Computed values

| Crystal | Symmetry | Case | Functional | Result |
|---|---|---|---|---|
| Cd2SSe | P3m1 | neutral S interstitial, 36-atom cell | r2SCAN meta-GGA | theoretical largest energy gap near the Fermi level 1.002 eV; theoretical E_LUMO − E_HOMO 1.002 eV |
| Ge7Si | Amm2 | - | HSE06 hybrid DFT | theoretical largest energy gap near the Fermi level 0.809 eV; theoretical E_LUMO − E_HOMO 0.809 eV |
| barium chloride (BaCl2) | Pnma | neutral missing chlorine atom (3-fold site), calculated in a cell of 24 atoms | HSE06@PBE | theoretical largest energy gap near the Fermi level 4.861 eV; theoretical E_LUMO − E_HOMO 0.907 eV; total spin moment ms of the cell 1 μ_B; maximum local spin moment 0.019 μ_B |
| ZrSi5C6 | R3 | - | DFT (PBEsol) | theoretical largest energy gap near the Fermi level 1.018 eV; theoretical E_LUMO − E_HOMO 1.018 eV |